{"compound": "Ni2O7Y2", "space_group": "Fd-3m", "system": "(211) slab, no spin", "method": "r²SCAN+U", "surface energy γ [J/m^2]": 1.7}